Simulation summary

Within HSE06, HgMgSe$_2$ in Cm (4 GPa) is found to have a calculated smallest direct gap of 1.699 eV.